Calculated properties

compound & symmetry & system & theory & remark & result \\
\hline
theta-TaN & P-6m2 & P migration by the vacancy mechanism, path: the lowest for long-range travel within one plane, on N's site, paired with a vacancy of N & PBEsol & a rival form or path lies close; a doubtful electronic state; not checked against measurements & volume of migration, defined as +∂E$_{m}$/∂p 1.1 Å^3; dE_m/dε for in-plane biaxial strain, (001) plane (ε > 0 in tension) -86 meV/%; lower limit over orientations of the slope of hopping barrier versus tensile strain, uniaxial loading along [100] -70 meV/%; max. dE_m/dε over orientations (uniaxial stress ∥ [100], tensile ε > 0) 50 meV/% \\
one argon atom introduced into the amorphous TiN structure & - & in one cell, at the highest saddle of the easiest endless path, with nearby atoms N 2.36, N 2.37, Ti 2.37, Ti 2.39, Ti 2.48, N 2.55, N 2.60, Ti 2.72 Å away, without zero-point energy & RPBE on rescaled r²SCAN geometries & not checked against measurements; for H in metallic glasses such barriers are mostly above the measured ones; a learned potential made the glass & permeation activation energy per atom relative to Ar gas 7.67 eV \\
bare α-Al2O3(0001) & - & F atom (bonded to Si, and to Al of the surface) of intact adsorbed SiF2, coverage 0.73 per nm² & HSE06 ΔSCF on r²SCAN+rVV10 geometries & its lab check passed, but had no case like this; partly dissociated, with a bond stretched by over 18%; at best metastable, as a reacted form is lower & F 1s BE (vs. E$_{vac}$ of the adsorbate-free surface, one-point calibration to experiment) 691.66 eV \\
ordered In$_{0.25}$Al$_{0.75}$P & P$\bar{4}$3m, No. 215 & interstitial W atom (W$_\text{i}$), an ordered alloy & r²SCAN & - & d$_{min}$(W–Al), q = +3 2.64 Å; d$_{min}$(W–Al), q = +2 2.55 Å; d$_{min}$(W–Al), q = +1 2.54 Å; d$_{min}$(W–Al), q = 0 2.52 Å \\
CuAu-I Ga$_{0.5}$Al$_{0.5}$As & - & interstitial Si atom (Si$_\text{i}$), an ordered alloy & DD-RSH-CAM & a lower state may be missing; a charge may not be stable; this method missed its lab check & q$_{min}$ (lowest stable charge state) -2 e \\
hydroxylated wurtzite ZnO(10$\bar{1}$0) with 3.0 singly coordinated (terminal) OH, 3.0 bridging OH and 3.0 H$_{2}$O per nm² & - & reaction O-H* + Si2Cl6 → O-Si(SiCl3)Cl2* + HCl (first ligand exchange; SiCl3 = trichlorosilyl), 1.34 nm² cell & r²SCAN+rVV10 & a more strongly bound state lies off this path & ΔZPE‡ (transition state minus adsorbed state) -0.01 eV \\
aluminum nitride (AlN) & P6$_{3}$mc, No. 186 & H_N at a c-type screw threading dislocation, Burgers vector [0001], line along [0001], lowest core structure found, one defect per 10.0 Å of line & r²SCAN & this method missed its lab check in Si & defect–dislocation interaction energy, attraction counted as positive, Fermi energy 1.18 eV above the valence band edge 3.65 eV; defect–dislocation interaction energy, attraction counted as positive, Fermi energy 3.33 eV above the valence band edge 5.31 eV \\
V_O in a-In-Ga-Zn-O (In:Ga:Zn = 2:1:1) & - & - & HISS & a learned potential made the glass; not checked against measurements & σ$_{sites}$ of the minimum single-hop vacancy hopping barrier, q = +2 0.26 eV \\
ordered Ga$_{0.25}$Al$_{0.75}$P & P$\bar{4}$3m, No. 215 & Zr substituting for Al (Zr$_\text{Al}$), an ordered alloy & HSE06 & this method missed its lab check on levels & zero-phonon line for hole capture in charge state 0 1.60 eV; Franck–Condon relaxation energy on hole trapping by the 0 charge state 0.12 eV; luminescence peak if a centre of charge 0 captures a hole radiatively 1.48 eV; emission bandwidth at 300 K for hole capture by a center of charge 0 0.19 eV \\
gas-phase ligand exchange between GaH$_{2}$F and BH$_{3}$ to form GaH$_{3}$ and BH$_{2}$F & - & - & collision theory for hard spheres 5 Å across & not checked against measurements; no saddle was found, and the real rate may be far lower & log10 of an upper bound on the high-pressure-limit rate coefficient in cm³ molecule⁻¹ s⁻¹ at 100 °C -9.2; log10 of an upper bound on the high-pressure-limit rate coefficient in cm³ molecule⁻¹ s⁻¹ at 200 °C -9.1; log10 of an upper bound on the high-pressure-limit rate coefficient in cm³ molecule⁻¹ s⁻¹ at 300 °C -9.1; log10 of an upper bound on the high-pressure-limit rate coefficient in cm³ molecule⁻¹ s⁻¹ at 400 °C -9.1 \\
an As dangling bond (backed by one As, one Ga and one In) with Se in place of the As near the interface of Al2O3 on As-terminated In0.5Ga0.5As(001) & - & 0.9 Å into the In0.5Ga0.5As from interface 1, the upper As-terminated (001) face of In0.5Ga0.5As against Al2O3 & HISS & one site in one model; one charge is only metastable; the same calculation in HSE06 missed its lab check & 0/-1 CTL relative to the In$_{0.5}$Ga$_{0.5}$As VBM 0.94 eV \\
α-gallium nitride & - & Sn substituting for Ga complexed with Ca substituting for Ga (Sn$_\text{Ga}$–Ca$_\text{Ga}$), charge +1, spin 1/2, about C1 symmetry, nucleus: Sn with 4 N at 2.00 to 2.05 Å, part of the defect, 4.9 Å from the atom with the most spin & PBEsol on HSE06 geometries & - & spin density integrated over the atom's Voronoi cell 0.000 electrons \\